{"formula": "rhombohedral NbScCaBaO₆", "sg": "R3", "case": "with the lattice vectors of BaSrScNbO₆", "xc": "DFT (r2SCAN)", "calculated Eg^dir [eV]": 3.589}
{"formula": "rhombohedral Al₃CrHg₂O₈", "sg": "R-3m", "xc": "hybrid DFT (HSE06)", "net spin moment [μB per atom]": 0.2}